Simulation summary

| formula | method | remark | apparent enthalpy barrier of the single step at 298 K, relative to infinitely separated reactants [kJ mol⁻¹] | ΔS_act at 298 K, 1 bar (one step, reactants at infinite separation) [J/(mol K)] |
|---|---|---|---|---|
| the gas-phase reaction Mo(OtBu)6 + NH3 → Mo(NH2)(OtBu)5 + tBuOH | PBE0-D3(BJ) | not checked against measurements; the barrier from the reactants' complex may be much higher | 188.0 | -197 |